Calculated properties

Crystal & Space group & System & Theory & Remark & Result \\
\hline
BiCo$_{4}$In$_{4}$Sb$_{3}$ & P$\bar{4}$3m, No. 215 & - & HSE06 hybrid DFT & - & electronic DOS in a window of about ±0.4 eV centered on the Fermi energy 0.552 states/eV per atom \\
CdSc$_{4}$Sn$_{4}$Zn$_{3}$ & Imm2, No. 44 & - & HSE06 hybrid DFT & - & electronic DOS in a window of about ±0.4 eV centered on the Fermi energy 0.343 states/eV per atom \\
C$_{2}$TaTi & P$\bar{3}$m1, No. 164 & - & r2SCAN meta-GGA & - & electronic DOS in a window of about ±0.4 eV centered on the Fermi energy 0.250 states/eV per atom \\
Fe$_{9}$Si$_{2}$Sn & Immm, No. 71 & - & r2SCAN meta-GGA & - & electronic DOS in a window of about ±0.4 eV centered on the Fermi energy 0.676 states/eV per atom; spin polarization near the Fermi level -45.14 %; largest on-site spin moment 2.749 μB \\
Ag$_{3}$Al$_{2}$InZr$_{6}$ & Cmmm, No. 65 & - & SG4 & - & electronic DOS in a window of about ±0.4 eV centered on the Fermi energy 0.746 states/eV per atom; enthalpy of mixing ΔH$_{mix}$ from the P4/mmm end members Zr$_{2}$AgAl and Zr$_{2}$AgIn 7.617 meV atom⁻¹ \\
Au$_{3}$CuMn$_{2}$ & P4/mmm, No. 123 & - & PBEsol+SOC & - & electronic DOS in a window of about ±0.4 eV centered on the Fermi energy 0.538 states/eV per atom; largest on-site spin moment 3.694 μB; largest single-atom μ$_{orb}$ (magnitude) 0.014 μB \\
Ga$_{2}$PtS$_{4}$ & C2/m, No. 12 & - & rVV10 & doubtful: a missing or small moment may come from starting with too little spin, or none & electronic DOS in a window of about ±0.4 eV centered on the Fermi energy 0.455 states/eV per atom \\
BiHfZn & P4/nmm, No. 129 & - & r2SCAN+D3(BJ) & - & electronic DOS in a window of about ±0.4 eV centered on the Fermi energy 0.407 states/eV per atom \\
C$_{6}$MoNb$_{2}$TaTi$_{2}$ & C2, No. 5 & -1% (001) biaxial strain & DFT (PBEsol) & - & electronic DOS in a window of about ±0.4 eV centered on the Fermi energy 0.337 states/eV per atom; strain-induced change in total energy 4.183 meV atom⁻¹; mean in-plane stress σ$_{∥}$ (positive = tensile) -6.496 GPa \\
Nb2Pd & C2/m & - & HSE06 hybrid DFT & - & electronic DOS in a window of about ±0.4 eV centered on the Fermi energy 0.601 states/eV per atom \\
Ge$_{5}$P$_{6}$Sn & Cm, No. 8 & - & r2SCAN+D3(BJ) & - & electronic DOS in a window of about ±0.4 eV centered on the Fermi energy 0.050 states/eV per atom \\
HfSe$_{9}$Sn$_{4}$Te & P3m1, No. 156 & at the lattice parameters of HfPt$_{4}$Se$_{9}$Te & DFT-LDA & doubtful: it relaxed to a cell whose proportions differ from the given one's by over 8% & electronic DOS in a window of about ±0.4 eV centered on the Fermi energy 0.297 states/eV per atom \\
ZrPt6Si4 & P-6m2 & - & r2SCAN+SOC & - & electronic DOS in a window of about ±0.4 eV centered on the Fermi energy 0.315 states/eV per atom \\
Ti6Mn3Tl2In & Cmmm & - & r2SCAN meta-GGA & - & electronic DOS in a window of about ±0.4 eV centered on the Fermi energy 0.566 states/eV per atom; ω$_{max}$(Γ) of the simulation cell 300.5 cm^-1; enthalpy of mixing ΔH$_{mix}$ from the P4/mmm end members Ti$_{2}$MnIn and Ti$_{2}$MnTl 1.299 meV atom⁻¹ \\
ordered NbAs$_{0.125}$P$_{0.875}$ & Cmm2, No. 35 & P = 3 GPa & r2SCAN+rVV10 & - & electronic DOS in a window of about ±0.4 eV centered on the Fermi energy 0.214 states/eV per atom \\
LaRu2Si2N & I4/mmm & - & HSE06 hybrid DFT & - & electronic DOS in a window of about ±0.4 eV centered on the Fermi energy 0.179 states/eV per atom \\
Ge$_{3}$Se$_{6}$Sn$_{2}$ & C2, No. 5 & - & AM05 & - & electronic DOS in a window of about ±0.4 eV centered on the Fermi energy 0.345 states/eV per atom \\
CrNi$_{5}$ & P4/mmm, No. 123 & - & r2SCAN meta-GGA & - & electronic DOS in a window of about ±0.4 eV centered on the Fermi energy 1.148 states/eV per atom; spin polarization near the Fermi level -40.61 %; largest on-site spin moment 0.833 μB \\
Nb$_{2}$O$_{6}$TaW & R3, No. 146 & - & HSE06 hybrid DFT & - & electronic DOS in a window of about ±0.4 eV centered on the Fermi energy 0.430 states/eV per atom \\
Al$_{3}$CoMg$_{2}$ & P6$_{3}$/mmc, No. 194 & - & r2SCAN+rVV10 & - & electronic DOS in a window of about ±0.4 eV centered on the Fermi energy 0.479 states/eV per atom \\
Ir$_{2}$SnTi & I4/mmm, No. 139 & - & MS0 & - & electronic DOS in a window of about ±0.4 eV centered on the Fermi energy 0.271 states/eV per atom \\
Mn & Pm$\bar{3}$n, No. 223 & - & HSE06 hybrid DFT & - & electronic DOS in a window of about ±0.4 eV centered on the Fermi energy 1.070 states/eV per atom \\
AuBa$_{4}$CuP$_{4}$Pd$_{2}$ & Imm2, No. 44 & - & DFT (PBEsol) & - & electronic DOS in a window of about ±0.4 eV centered on the Fermi energy 0.327 states/eV per atom; G$_{Hill}$ 36.35 GPa; isotropic Young's modulus in the Voigt–Reuss–Hill (VRH) scheme 93.35 GPa; ω$_{max}$(Γ) of the simulation cell 290.6 cm^-1; enthalpy of mixing ΔH$_{mix}$ from the P$\bar{6}$m2 end members Ba$_{2}$PdCuP$_{2}$ and Ba$_{2}$PdAuP$_{2}$ -1.763 meV atom⁻¹; polycrystalline Poisson's ratio ν (Hill average) 0.284 \\
CaNi$_{4}$O$_{6}$S$_{2}$ & P$\bar{3}$m1, No. 164 & - & DFT (PBEsol) & doubtful & electronic DOS in a window of about ±0.4 eV centered on the Fermi energy 0.567 states/eV per atom; spin polarization near the Fermi level 42.62 % \\
ordered ZrSe$_{0.75}$S$_{0.25}$ & I4mm, No. 107 & - & HSE06 hybrid DFT & - & electronic DOS in a window of about ±0.4 eV centered on the Fermi energy 0.463 states/eV per atom; ω$_{max}$(Γ) of the simulation cell 297.3 cm^-1; enthalpy of mixing ΔH$_{mix}$ from the P4/nmm end members ZrS and ZrSe 14.94 meV atom⁻¹ \\
In$_{7}$Pd$_{5}$ & I4mm, No. 107 & - & HSE03 & - & electronic DOS in a window of about ±0.4 eV centered on the Fermi energy 0.320 states/eV per atom \\
NbTa5C6 & P-3m1 & - & HSE06 hybrid DFT & - & electronic DOS in a window of about ±0.4 eV centered on the Fermi energy 0.274 states/eV per atom \\
S$_{6}$Sn$_{3}$Te$_{2}$W & P3m1, No. 156 & at the lattice parameters of WMo$_{3}$S$_{6}$Te$_{2}$ & r2SCAN meta-GGA & doubtful & electronic DOS in a window of about ±0.4 eV centered on the Fermi energy 0.274 states/eV per atom \\
AlO$_{2}$Pd & R$\bar{3}$m, No. 166 & - & r2SCAN meta-GGA & - & electronic DOS in a window of about ±0.4 eV centered on the Fermi energy 0.139 states/eV per atom; ω$_{max}$(Γ) of the simulation cell 771.0 cm^-1 \\
ZrNbSi2O7 & C2 & on the lattice of ZrVSi2O7 & HSE06 hybrid DFT & doubtful: a missing or small moment may come from starting with too little spin, or none & electronic DOS in a window of about ±0.4 eV centered on the Fermi energy 0.242 states/eV per atom \\
BaSr3Co2Pd2N2 & Fmmm & - & DFT-LDA & - & electronic DOS in a window of about ±0.4 eV centered on the Fermi energy 0.482 states/eV per atom \\
Al$_{6}$Cu$_{3}$HfSc$_{2}$ & C2/m, No. 12 & - & optPBE-vdW & - & electronic DOS in a window of about ±0.4 eV centered on the Fermi energy 0.473 states/eV per atom; enthalpy of mixing ΔH$_{mix}$ from the P4/mmm end members HfCuAl$_{2}$ and ScCuAl$_{2}$ -3.347 meV atom⁻¹ \\